compound, space group, system, functional, result
γ-Nb4N3, "I4/mmm, #139", "+3% biaxial strain in the (001) plane, other dimensions held", LDA, DOS near EF (about ±0.2 eV) 0.437 states/eV per atom
PtSiC, F-43m, -, GGA-PBEsol, DOS near EF (about ±0.2 eV) 0.436 states/eV per atom; mean Fermi velocity ⟨vF⟩ 5.572 10⁵ m/s
Sr2Pd2In, "C2/c, #15", +1.6% uniaxial strain along [001], r2SCAN+rVV10, "DOS near EF (about ±0.2 eV) 0.378 states/eV per atom; E_strained − E_unstrained 1.170 meV/atom; uniaxial stress (+ tensile, − compressive) 0.960 GPa"
AuIn, "R-3m, #166", -, LDA+SOC, DOS near EF (about ±0.2 eV) 0.356 states/eV per atom
rutile VO2, P42/mnm, -, GGA-PBE, DOS near EF (about ±0.2 eV) 0.511 states/eV per atom; spin polarisation of the electronic states near the Fermi level 96.82 %; highest spin moment of any atom 1.046 Bohr magnetons
rutile NbO2, "P42/mnm, #136", at 6 GPa, r²SCAN, DOS near EF (about ±0.2 eV) 0.446 states/eV per atom; relative enthalpy ΔH (vs. fluorite phase) -149.9 meV/atom
Ta2NbMoC3, "R3m, #160", at 10 GPa, GGA-PBE, DOS near EF (about ±0.2 eV) 0.207 states/eV per atom
InGaPBi, "Pmm2, #25", -, TPSS, DOS near EF (about ±0.2 eV) 0.102 states/eV per atom